HSE06 hybrid DFT gives bromine incorporated on the germanium sublattice (Br_Ge) in zincblende GeSi (remark: a charge may not be stable) a highest stable charge q of 2 e and a lowest stable charge state of -1 e.